Simulation summary

r2SCAN+U gives NiLa<sub>4</sub>LiO<sub>8</sub> (space group Cmmm, #65) a formation enthalpy of -3.16 eV atom⁻¹.
AFQMC on the volume (against r2SCAN) gives ScYSrTe<sub>4</sub> (space group P2/m, #10) a ΔV/V (AFQMC − DFT) of -2.3 %.
r2SCAN, harmonic predicts that Mg2Tc (space group P4/nmm) has a lowest optical phonon frequency ω<sub>opt</sub>(Γ) in r2SCAN (< 0 if imaginary) of 106 cm-1, a highest Γ-point phonon frequency without LO-TO splitting (r2SCAN) of 287 cm-1, a softest cell-doubling zone-boundary phonon in r2SCAN (imaginary frequencies given as negative) of 40 cm-1, a most negative vibrational frequency with the r2SCAN meta-GGA (0 if all frequencies are real) of 0 cm-1, a highest r2SCAN phonon frequency of 305 cm-1 and a first moment of the normalized r2SCAN phonon density of states of 208 cm-1.
DFT (r2SCAN) predicts that CaGeN (space group P4/nmm) has a density of 4.42 g/cm^3, a signed distance to the hull of all other phases (positive above) of 33 meV/atom, an E<sub>coh</sub> of 4.36 eV atom⁻¹ and a total density of states (TDOS) at E<sub>F</sub> of 0.17 per eV per atom.
DFT (r2SCAN) predicts that V<sub>2</sub>LiNaO<sub>6</sub>(021) (space group C2/c, #15) has a surface energy σ of 0.45 J/m².
DFT (r2SCAN) predicts that SnMg<sub>2</sub>GeN<sub>4</sub> (space group Pmn2<sub>1</sub>, #31) has a shear modulus of 78 GPa and a Young's modulus of 198 GPa.
DFT (r2SCAN) predicts that YVO3 (space group Pnma) has a density of 5.56 g/cm^3, a signed distance to the hull of all other phases (positive above) of -41 meV/atom and an E<sub>coh</sub> of 6.77 eV atom⁻¹.
DFT (r2SCAN) predicts that Ti<sub>3</sub>AsN (space group Cmcm, #63) has a formation enthalpy of -1.40 eV atom⁻¹.